DFT results

With r2SCAN, we obtain for hexagonal Ti6MnIn2 (space group #189) an energy above the convex hull of 55 meV per atom.
With r2SCAN, we obtain for LaTaN3 (space group C2/m) an energy above the convex hull of 128 meV per atom, a cohesive energy of 6.55 eV/atom, a N(E_F) of 0.22 per eV per atom, a γ_bare of 2.60 mJ/(mol K²), a ρ_calc of 7.47 g/cm^3 and an E_form (SOC) of -1.301 eV/atom.
Calculations on In7Sn2 (space group P-31m) with r2SCAN yield an energy above the convex hull of 69 meV per atom.
Calculations on LaMn2Ir3 (space group P6/mmm) with r2SCAN yield an energy above the convex hull of 55 meV per atom.
With r2SCAN, we obtain for monoclinic LaCu2F8 (space group #5) an energy above the convex hull of 55 meV per atom, a N(E_F) of 0.17 per eV per atom and a γ_bare of 4.4 mJ/(mol K²).
With r2SCAN+U, we obtain for monoclinic PuV3O9 (space group #15) an energy above the convex hull of 35 meV per atom.
Calculations on rhombohedral ScTa6Cl18 (space group #148) with r2SCAN yield an energy above the convex hull of 0.0 meV per atom, a cohesive energy of 4.69 eV/atom, a ρ_calc of 4.70 g/cm^3 and an E_form (SOC) of -1.687 eV/atom.
With r2SCAN, we obtain for orthorhombic Co2Pt7 (space group #69) an energy above the convex hull of 1 meV per atom.
Calculations on La2CuSi2 (space group C2/m) with r2SCAN yield an energy above the convex hull of 25 meV per atom, a cohesive energy of 4.93 eV/atom, a N(E_F) of 0.28 per eV per atom and a γ_bare of 3.25 mJ/(mol K²).
Calculations on tetragonal TiW2Mn (space group #129) with r2SCAN yield an energy above the convex hull of 95 meV per atom.
Calculations on Sm3GaC (space group Pm-3m) with r2SCAN yield an energy above the convex hull of 17 meV per atom.
Calculations on monoclinic Tl2Hg2NiCl8 (space group #12) with r2SCAN+U+rVV10 yield an energy above the convex hull of 39 meV per atom, a ρ_calc of 5.71 g/cm^3 and an E_form (SOC) of -0.904 eV/atom.
Calculations on trigonal In7Ga2 (space group #162) with r2SCAN yield an energy above the convex hull of 74 meV per atom.
With r2SCAN, we obtain for rhombohedral Ta2V3Al (space group #166) an energy above the convex hull of 78 meV per atom.
Calculations on rhombohedral In6Sn (space group #148) with r2SCAN yield an energy above the convex hull of 37 meV per atom.
With r2SCAN+rVV10, we obtain for rhombohedral ordered SnTe0.5Se0.5 (space group #166) an energy above the convex hull of 28 meV per atom.